Calculated properties

Calculations on orthorhombic K2CuP [Cmcm, #63] with r2SCAN+rVV10 yield a formation energy relative to the convex hull of 0.0 meV/atom, a cohesive energy of the solid of 2.81 eV per atom and a ρ of 2.82 g/cc.